{"compound": "TiNiGe (titanium nickel germanide)", "space_group": "No. 62", "system": "ε = +2% along [010], all other strain components zero", "method": "DFT (PBEsol)", "remark": "without LO-TO splitting", "maximum zone-center phonon frequency (no LO-TO splitting) [cm-1]": 304}
{"compound": "WAl intermetallic", "space_group": "No. 221", "method": "GW (G0W0@PBE)", "calculated VBM–CBM gap [eV]": 0.0}